| Crystal | Symmetry | System | Theory | Remark | Result |
|---|---|---|---|---|---|
| Ac2SeSBr2 | P-4m2, tetragonal | +1.5% equibiaxial strain in (001) | LDA (VWN) | - | computed lowest direct band-gap energy E_dir 3.001 eV |
| BaMgTe2 | R-3m, rhombohedral | - | B3PW91 | - | computed lowest direct band-gap energy E_dir 2.850 eV |
| LaSe2 | Immm | - | GGA-PBEsol | - | computed lowest direct band-gap energy E_dir 1.127 eV |
| Sn5SSe3Te | R3m, rhombohedral | +1.5% uniaxial deformation along [0001], cell otherwise fixed | HSE06 | doubtful: a control may not isolate what it is meant to, or may not be quite as described | computed lowest direct band-gap energy E_dir 0.384 eV; strain energy 0.771 meV/atom; tension-positive uniaxial stress 0.484 GPa |